formula & symmetry & functional & result \\
\hline
Sn2Al2Ca2O9 & Pbcn & r2SCAN & magnitude of e²qQ/h at the Al site 3.49 MHz; highest pure quadrupole resonance frequency of aluminum 0.996 MHz; principal component of the electric field gradient at the tin site 8.31 ×10²¹ V/m²; asymmetry parameter η of the Sn EFG tensor 0.87 \\
InTa2Ti2 & I4/mmm & r2SCAN & magnitude of e²qQ/h at the Ta site 1064 MHz; highest pure quadrupole resonance frequency of tantalum 228 MHz; principal component of the electric field gradient at the indium site -7.24 ×10²¹ V/m²; asymmetry parameter η of the In EFG tensor 0.00; magnitude of e²qQ/h at the In site 135 MHz; highest pure quadrupole resonance frequency of indium 22.5 MHz \\
CsMgMnCl6 & C2 & r²SCAN+U+rVV10 & magnitude of e²qQ/h at the Mg site 3.25 MHz; highest pure quadrupole resonance frequency of magnesium 0.866 MHz; principal component of the electric field gradient at the manganese site -3.86 ×10²¹ V/m²; asymmetry parameter η of the Mn EFG tensor 0.02; magnitude of e²qQ/h at the Mn site 30.8 MHz; highest pure quadrupole resonance frequency of manganese 9.25 MHz \\
Cu3Pd2Eu & P6/mmm & r2SCAN & magnitude of e²qQ/h at the Pd site 111 MHz; highest pure quadrupole resonance frequency of palladium 33.2 MHz; principal component of the electric field gradient at the copper site 5.04 ×10²¹ V/m²; asymmetry parameter η of the Cu EFG tensor 0.43; magnitude of e²qQ/h at the Cu site 26.8 MHz; highest pure quadrupole resonance frequency of copper 13.8 MHz \\
Mg3Sc2La & P4/mmm & r2SCAN & magnitude of e²qQ/h at the Sc site 3.75 MHz; highest pure quadrupole resonance frequency of scandium 0.805 MHz \\
Sn4Zn3MgCa2 & P-4m2 & r2SCAN & magnitude of e²qQ/h at the Mg site 3.93 MHz; highest pure quadrupole resonance frequency of magnesium 1.18 MHz \\
MnP-type cobalt arsenide & - & r2SCAN & magnitude of e²qQ/h at the As site 78.3 MHz; highest pure quadrupole resonance frequency of arsenic 42.4 MHz \\
SrBa2Ge2 & C2/c & r2SCAN & magnitude of e²qQ/h at the Sr site 34.7 MHz; highest pure quadrupole resonance frequency of strontium 5.32 MHz; principal component of the electric field gradient at the germanium site 8.42 ×10²¹ V/m²; asymmetry parameter η of the Ge EFG tensor 0.93; magnitude of e²qQ/h at the Ge site 39.9 MHz; highest pure quadrupole resonance frequency of germanium 6.16 MHz \\
BiAu2Pd & P4/mmm & r2SCAN & magnitude of e²qQ/h at the Bi site 407 MHz; highest pure quadrupole resonance frequency of bismuth 67.9 MHz \\
FeZnBiLaO6 & Pc & r²SCAN+U & magnitude of e²qQ/h at the Bi site 136 MHz; highest pure quadrupole resonance frequency of bismuth 20.8 MHz; principal component of the electric field gradient at the zinc site 11.4 ×10²¹ V/m²; asymmetry parameter η of the Zn EFG tensor 0.57; magnitude of e²qQ/h at the Zn site 33.7 MHz; highest pure quadrupole resonance frequency of zinc 9.57 MHz \\
GdCrRuO6 & Cc & r²SCAN+U & magnitude of e²qQ/h at the Cr site 25.3 MHz; highest pure quadrupole resonance frequency of chromium 12.7 MHz; principal component of the electric field gradient at the ruthenium site 5.74 ×10²¹ V/m²; asymmetry parameter η of the Ru EFG tensor 0.36; magnitude of e²qQ/h at the Ru site 63.9 MHz; highest pure quadrupole resonance frequency of ruthenium 18.7 MHz \\
Bi2ZnTiO6 & I4mm & r2SCAN & magnitude of e²qQ/h at the Zn site 17.3 MHz; highest pure quadrupole resonance frequency of zinc 5.19 MHz; principal component of the electric field gradient at the titanium site 0.99 ×10²¹ V/m²; asymmetry parameter η of the Ti EFG tensor 0.00; magnitude of e²qQ/h at the Ti site 5.89 MHz; highest pure quadrupole resonance frequency of titanium 1.26 MHz \\